| formula | symmetry | system | functional | remark | result | experiment |
|---|---|---|---|---|---|---|
| PdAuSb2 | P-3m1, #164 | - | MACE-MPA-0 (machine-learned potential) | without LO-TO splitting | highest phonon wavenumber at q = 0 (without LO–TO splitting) 150 cm^-1 | - |
| Ca2AgAu3Si2S8 | P2 | - | r²SCAN | - | directionally averaged hole effective mass (harmonic mean) 0.521 m_e; median ħω of optical transitions 6.035 eV | - |
| CuTiO3 | P-1 | N substituting for O (site 3 of 3), 1 in 18 | HSEsol | - | theoretical energy gap between occupied and unoccupied states 1.693 eV; M_tot per cell 1 Bohr magnetons; largest atomic spin magnetic moment 0.747 Bohr magnetons | - |
| TaNi2AlGe2 | I4mm, #107 | - | HSEsol | - | DOS near EF (about ±0.4 eV) 0.275 states/eV per atom | - |
| KTlInTiCl6 | R3, #146 | - | HISS | - | net magnetization 0.10 μB per atom | - |
| Mg2AgF5 | Cmcm, #63 | - | HSE06 | - | volume 12.7 A^3/atom | - |
| Rb2PdI6 | Fm-3m, #225 | - | GGA-PBEsol | - | theoretical energy gap between occupied and unoccupied states 0.000 eV | - |
| Mo2SSeTe2 | - | nanosheet | HSE06+SOC | - | theoretical width of the largest electronic gap close to EF 1.666 eV; theoretical energy gap between occupied and unoccupied states 1.666 eV | - |
| Ir3Co | R-3m | - | r²SCAN | - | DOS near EF (about ±0.2 eV) 0.941 states/eV per atom; ⟨vF⟩ 5.161 10⁵ m/s; spin polarisation in the vicinity of the Fermi level -20.31 %; largest atomic spin magnetic moment 1.936 Bohr magnetons | - |
| W4MoC5 | P-6m2 | Nb substituting for W (site 1 of 2), 1 in 16 | r2SCAN+SOC | - | DOS near EF (about ±0.4 eV) 0.190 states/eV per atom | - |
| rhombohedral Ba2BiTaO6 | - | - | HSE06 | - | a 6.082 Å; length of lattice vector c 14.70 Å | - |
| TiPtCu2 | P21/m | - | r²SCAN | doubtful: the average over energy may be far from the value at the Fermi level itself, and can even change the other way | DOS near EF (about ±0.4 eV) 0.537 states/eV per atom | - |
| SrRuP2O8 | C2/m, #12 | - | MACE-MPA-0 (machine-learned potential) | - | incompressibility 66 GPa | - |
| Ir4Al | - | (100) thin film, ~9 Å thick ({310} of the parent cubic lattice) | HSE12s | - | DOS near EF (about ±0.2 eV) 0.528 states/eV per atom | - |
| TaGeSb | P4/nmm, #129 | (100) surface plane, 9.3 Å slab | GGA-PBEsol | - | WF 4.46 eV | - |
| RhNiCuGa | F-43m | (110) surface, 4.1 Å film | EV93 | - | WF 4.21 eV | - |
| Pd3AuTe8 | C2/m, #12 | neutral Te vacancy (site 3 of 3), 36-atom simulation cell | rev-vdW-DF2 | - | DOS near EF (about ±0.4 eV) 0.494 states/eV per atom | - |
| TaNbRu4Co2 | Pmm2, #25 | neutral Ru vacancy (site 3 of 4), 32-atom simulation cell | r²SCAN | - | average outward movement of the atoms coordinating the defect site -0.024 Å; maximum displacement of a host atom from its unrelaxed position 0.087 Å | - |
| Rh4Co | C2/m, #12 | (001) surface plane, 11.2 Å slab | r²SCAN | doubtful | WF 4.91 eV | - |
| Ag2MnAlS4 | I-4, #82 | neutral Ag vacancy (site 2 of 2), 32-atom simulation cell | GGA-PBEsol | doubtful: the average over energy may be far from the value at the Fermi level itself, and can even change the other way | DOS near EF (about ±0.4 eV) 0.355 states/eV per atom | - |
| SrCu2B2O6 | I4/mcm, #140 | - | HSEsol | not the ground state | theoretical energy gap between occupied and unoccupied states 3.191 eV; largest atomic spin magnetic moment 0.701 Bohr magnetons | - |
| Sc4CuAg5 | Cmmm, #65 | - | MACE-MPA-0 (machine-learned potential) | - | incompressibility 83 GPa | - |
| Sr4ZnIn | P4/mmm, #123 | (110) surface plane, 11.2 Å slab | GGA-PBEsol | - | WF 2.77 eV | - |
| ordered AlP0.5As0.5 | R-3m, #166 | - | r²SCAN | - | volume 17.1 A^3/atom | - |
| Cu2HgGeSe2Te2 | C2, #5 | Tl substitutional on Hg, 1 out of 4 | r²SCAN | - | DOS near EF (about ±0.4 eV) 0.112 states/eV per atom | - |
| hexagonal Ni3In | - | W substitutional on Ni, 1 out of 18 | r²SCAN | - | DOS near EF (about ±0.4 eV) 0.878 states/eV per atom; spin polarisation in the vicinity of the Fermi level -10.22 %; M_tot per cell 1.322 Bohr magnetons; largest atomic spin magnetic moment 0.198 Bohr magnetons | - |
| AgCu2O4 | C2/c | N substituting for O, 1 in 16 | vdW-DF2 | doubtful: it includes the strain energy of another functional's geometry | ΔE_sub 3.39 eV | - |
| TlHfS2F | P2_1/m, #11 | neutral Hf vacancy, 30-atom simulation cell | HSE06 | - | theoretical width of the largest electronic gap close to EF 1.739 eV; theoretical energy gap between occupied and unoccupied states 1.739 eV | - |
| Al2Te3 | R-3 | - | SevenNet-l3i5 (machine-learned potential) | - | enthalpy of formation -0.35 eV/atom | Al2Te3 (phase not stated): formation enthalpy -78 kcal/mol (298 K, combustion microbomb calorimetry) |
| TaSi2 | P3212 | V substituting for Si, 1 in 18 | rev-vdW-DF2 | doubtful: it includes the strain energy of another functional's geometry | ΔE_sub 1.23 eV | - |
| Rh4Pd | - | (001) thin film, ~14 Å slab cut parallel to {110} of the cubic parent structure, with Co occupying the outermost Rh sites | HISS | - | DOS near EF (about ±0.2 eV) 0.348 states/eV per atom; spin polarisation in the vicinity of the Fermi level -51.80 %; largest atomic spin magnetic moment 2.474 Bohr magnetons | - |
| MgCu2SnSe4 | P-42m, #111 | - | HSE06 | doubtful: the average over energy may be far from the value at the Fermi level itself, and can even change the other way | DOS near EF (about ±0.4 eV) 0.022 states/eV per atom | - |